| Compound | Space group | Method | Result |
|---|---|---|---|
| NiAs-type FeSb | P63/mmc | r2SCAN meta-GGA | slope of ln(magnetic moment) vs. ln(volume) 1.24; K 72.7 GPa |
| Br4 Fe1 K2 | P-1 | r²SCAN+U+rVV10 | E_hull 29 meV per atom; crystallographic density D_x 3.31 g/cm3 |